Simulation summary

Within r2SCAN + spin-orbit coupling + Boltzmann transport with a constant mean free path, Y2Ni2Ga (Immm) (r2SCAN structure, axes a < b < c) (remark: not checked against measurements) is found to have a transverse orbital magnetoresistance Δρ/ρ at Bλ = 100 T nm (averaged over three axes) of 1.5 %, a transverse orbital magnetoresistance Δρ/ρ at Bλ = 1000 T nm (averaged over three axes) of 35 %, an orbital Δρ_∥/ρ_0 averaged over three axes at Bℓ = 100 T·nm of 0.88 % and an orbital Δρ_∥/ρ_0 averaged over three axes at Bℓ = 1000 T·nm of 19 %. Pb on Al's site at the intrinsic stacking fault on (111) in Al (Fm-3m) was studied in r2SCAN (VASP), where its net atomic charge of Pb from Bader analysis, site nearest the fault plane equals -1.0 e, its d_min(Pb–Al) at the site closest to the fault plane equals 2.925 angstrom, its Pb off-site displacement (site nearest the fault plane) equals 0.02 angstrom, its Bader charge on Pb in the bulk-like region far from the fault equals -1.1 e, its shortest nearest-neighbour distance d(Pb–Al) at a site remote from the fault equals 2.924 angstrom and its off-center displacement of Pb far from the fault equals 0.00 angstrom. The reaction C2H2(g) → C2H2* (addition to dangling bonds; one C atom bonds to the bare site) at a bare Si atom at a step's edge on stepped 4H-SiC(0001̄) surface with bilayer steps, H-terminated except at the reaction site (H on an adjacent Si, 2.62 nm² surface cell) was studied in RPBE//r2SCAN+rVV10 (remark: r2SCAN+rVV10 missed its lab check on barriers; a lower path may exist), where its forward reaction barrier from the adsorbed state equals 0.18 eV, its transition-state energy relative to the separated reactants equals 0.22 eV, its reverse barrier equals 0.79 eV and its E_a,overall (largest energy increase from any state to a later one) equals 0.22 eV. An O atom (bonded to C, and to Si of the surface) of intact adsorbed HCOOH on clean (100) surface of silicon with p(2×2) ordering of buckled dimers (coverage 0.85 × 10¹⁴ cm⁻²) was studied in HSE06 ΔSCF on r2SCAN+rVV10 geometries (remark: not checked against measurements; at best metastable, as a reacted form is lower), where its O 1s core-level shift with respect to C-bound O in gaseous HCOOH equals -2.98 eV. An In atom (bonded to 6 O; 2.92 Å from the defect) at interstitial H (charge -1; as a hydroxyl; nearest metals Zn at 2.3 Å, Zn at 2.5 Å, In at 2.7 Å, In at 2.9 Å and In at 2.9 Å) in amorphous In-Zn oxide (In:Zn = 2:1) was studied in LAK on r2SCAN geometries (remark: such values missed their lab check, which had only other elements; a learned potential made the glass; it may ionize in a larger cell; metals trap two of the electrons, and in HSE06 such forms are almost never as stable as charge +1; includes a lasting rearrangement of the glass), where its quadrupole coupling constant C_Q of ¹¹⁵In equals -303 MHz. A surface O atom (bonded to 5 Mg, and to O of the adsorbate; 0.1 Å below the adsorbate-free surface's top heavy atom) beside adsorbed atomic O on clean MgO(100) slab (coverage 0.71 × 10¹⁴ cm⁻²) was studied in r2SCAN ΔSCF on r2SCAN+rVV10 geometries (remark: less sure, as electrons probably drifted into a level that the hole pulls down), where its O 1s core-electron binding energy (CEBE) from the adsorbate-free substrate's vacuum level on a scale anchored to one measured line equals 536.24 eV, its ΔBE(O 1s) vs. the substrate peak equals 2.37 eV and its final-state contribution to the O 1s core-level shift relative to the substrate peak equals 0.17 eV. Rh on Hf's site in monoclinic HfO2 (P21/c) (net spin 3 μB at charge +2 and 2 μB at charge +1) was studied in HISS (remark: the same atoms are lower as another defect; the spin is unsure; a lower electronic state was found; such values missed their lab check), where its vertical photoluminescence energy for electron capture at charge +2 equals 4.45 eV. the gas-phase reaction Ru(CO)4(PF3) → Ru(CO)3(PF3) + CO was studied in PBE0-D3(BJ), where its interatomic distance from ruthenium to the carbon atom of the leaving ligand in the reactant equals 1.941 angstrom, its Σ(Wiberg-Mayer bond orders) to the leaving ligand equals 0.77, its compliance-based force constant of the bond that breaks equals 243 N/m, its Q_Bader(L), L = leaving ligand, reactant geometry equals -0.17 e and its electronic dissociation energy to frozen fragments equals 194 kJ/mol.